Simulation summary

formula & symmetry & theory & min. optical phonon freq. at Γ (imag. as negative) [cm⁻¹] \\
\hline
YGa3 & Pm-3m & r²SCAN & 76.83 \\